Simulation summary

compound	space group	system	functional	remark	result
ordered CdSe$_{0.75}$S$_{0.25}$	P-43m	-	r²SCAN	-	atomic volume 28.0 Å3/atom
InGa3Se3S	P3m1	Cd substituting for In, under +2% of biaxial strain in the (0001) plane (on the ordered crystal's own axes), 1 in 4	PBE+D3(BJ)	-	unit cell dimension a 3.863 angstrom; lattice parameter c 15.50 angstrom; mean dopant-site bond length (CN = 4) 2.608 angstrom; atomic volume change ΔΩ/Ω$_0$ -1.629 %
Pt$_5$InPb	P4/mmm	neutral missing lead atom (v$_{\mathrm{Pb}}$), 28-atom simulation cell, with respect to the elemental phases	r²SCAN	doubtful: it includes the strain energy of another functional's geometry	E$_{form}$ 3.90 eV
In2BrI	Amm2	sheet, 3 layers	LDA (VWN)	-	computed VBM–CBM gap 1.18 eV